Simulation summary

gaseous RuH2(PF3)2 (name: dihydridobis(trifluorophosphine)ruthenium) was studied in ωB97X-D3(BJ), where its Ru(center)–H(ligand) distance equals 1.555 Å, its Ru(center)–P(ligand) distance equals 2.191 Å, its H–Ru–H angle equals 92 deg, its H–Ru–P angle equals 80 deg and its P–Ru–P angle equals 152 deg.

Within ωB97X-D3(BJ), gaseous RuH(CO)2⁺ (singlet, cation of: dicarbonylhydridoruthenium) is found to have a R_Ru–H of 1.528 Å, a Ru(center)–C(ligand) distance of 1.852 Å, a C–Ru–C angle of 88 deg and a C–Ru–H angle of 85 deg.

the gas-phase ligand exchange RuF5 + SiH2Cl2 → RuHF4 + SiHCl2F was studied in ωB97X-D3(BJ), where its d(Ru–H) of the new bond in the first product equals 1.55 Å, its Mayer bond order of the first product's new ruthenium–hydrogen bond equals 0.93, its partial atomic charge (Hirshfeld) on Ru in product 1 equals 0.88 e, its length of the newly formed Si–F bond in the second product equals 1.59 Å, its Mayer bond index for the Si-F bond formed in the second product equals 1.15 and its Si Hirshfeld charge (product 2) equals 0.43 e.

Within ωB97X-D3(BJ), gaseous RuHCl⁻ (quartet, anion of: chlorohydridoruthenium) is found to have a R_Ru–H of 1.729 Å, a R_Ru–Cl of 2.358 Å and a Cl–Ru–H angle of 180 deg.

Within ωB97X-D3(BJ), gaseous RuH2Cl2 (name: dichlorodihydridoruthenium) is found to have a Ru(center)–H(ligand) distance of 1.534 Å, a Ru(center)–Cl(ligand) distance of 2.192 Å, a Cl–Ru–Cl angle of 167 deg, a Cl–Ru–H angle of 95 deg and a H–Ru–H angle of 84 deg.

Within PBE0-D3(BJ), gaseous RuHF2 is found to have a central-atom-to-ligand Ru-H distance of 1.562 Å, a central-atom-to-ligand Ru-F distance of 1.850 Å, an IAO partial charge of the central Ru atom of 1.14 e and a q(Ru) of the central atom from Bader analysis of 1.33 e.

Within ωB97X-D3(BJ), the metathesis reaction RuOF₄ + Si₂H₆ → RuH(O)F₃ + SiH₃SiH₂F in the gas phase (remark: a species has a lower, rearranged form) is found to have a d(Ru–H) of the new bond in the first product of 1.56 Å, a Mayer bond order of the first product's new ruthenium–hydrogen bond of 0.89 and a partial atomic charge (Hirshfeld) on Ru in product 1 of 0.88 e.

Within ωB97X-D3(BJ), the metathesis reaction RuCl₂(CO)₃ + BH₃ → RuHCl(CO)₃ + BH₂Cl in the gas phase is found to have a d(Ru–H) of the new bond in the first product of 1.54 Å, a Mayer bond order of the first product's new ruthenium–hydrogen bond of 0.92 and a partial atomic charge (Hirshfeld) on Ru in product 1 of 0.27 e.